Calculated properties

DFT-PBEsol gives CoPd₃Se₆ (R-3) an E_f of -0.31 eV/atom. DFT-r2SCAN gives In₂AlGa₃P₆ (Cm) (remark: doubtful) an electron band mass of 0.26 m_e. DFT (LDA) gives Hf₂Zr₂P₃O (Cmmm) a DOS within ~0.4 eV of E_F of 0.511 states/eV per atom. WC predicts that the (1 1 0) surface plane of Y₃AgZn₂ (P4/mmm) (slab thickness = 5.0 Å) has a work function Φ of 2.53 eV. DFT-r2SCAN gives the (0001) surface plane of WPt₃ (P6₃/mmc) (slab thickness = 9.2 Å) a surface energy per unit area of 1.88 J/m². PBEsol+U gives the (1 0 0) surface plane of SrCaCr₂O₈ (I-4m2) (slab thickness = 7.4 Å) a VBM depth below vacuum of 7.15 eV. r2SCAN+rVV10 gives the (1 0 0) surface plane of BaFeRhAs₂ (I-4m2) (slab thickness = 4.0 Å) a max. atomic spin moment m_s of 2.734 Bohr magnetons. DFT-PBEsol gives phosphorus replacing tellurium (P_Te) in ordered ScTe₀.₅Se₀.₅ (R3m) (substitution level 1/7) a ΔE_sub of -0.12 eV. DFT-PBEsol gives a (110) film of Ta3NbMn2 (about 9 Å thick ({110} on the underlying cubic axes), with Co for the outermost Mn) a mean nearest-neighbour (NN) spacing of 2.565 Å, a height difference Δz between the highest and lowest atoms of 6.917 Å and a substituent–host nearest-neighbor distance in the film of 2.472 Å. DFT-r2SCAN predicts that the (0 0 1) surface plane of In₃Te (Pnma) (slab thickness = 9.7 Å) has a work function Φ of 3.97 eV. DFT-PBEsol predicts that the (1 1 0) surface plane of Co₄PtAl₅ (P4/mmm) (slab thickness = 5.9 Å) has a work function Φ of 4.89 eV. DFT-HSE06 predicts that HgHfTiAg (Cmm2) has a calculated band gap of 0.00 eV.